Computed values

Q: What does Boltzmann equation in PET-MAD, on a structure that the potential relaxed and DFT didn't give for Mo3Te4 (space group R-3) (temperature: 300) (remark: without scattering by electrons; metallic, and in good metals electrons carry most of the heat; the lattice part leaves out scattering by electrons, so may be too high)?
A: The κL along b at room temperature (BTE, MLIP) is 2.82 W/m·K and the c-axis κ_lat at room temperature from Boltzmann transport with a machine-learned force field is 3.35 W/m·K.

Task: estimate the Boltzmann equation in PET-MAD, on a structure that the potential relaxed and DFT didn't result for Sc₃Zr₂N₄ (space group R3̄m, no. 166) (temperature: 300) (remark: without scattering by electrons; metallic, and in good metals electrons carry most of the heat; the lattice part leaves out scattering by electrons, so may be too high).
Answer: κL along b at room temperature (BTE, MLIP) 26.61 W/m·K and c-axis κ_lat at room temperature from Boltzmann transport with a machine-learned force field 10.57 W/m·K